First-principles data

According to EV93, CsSe3 [No. 2] has a hole mass (harmonic mean over directions) of 2.225 m_e.

According to r2SCAN+rVV10, MgCdPb2O4 [No. 25] (on the lattice of MgCdSn2O4) has a hole mass (harmonic mean over directions) of 0.890 m_e and a median energy of the optical transitions of 4.262 eV.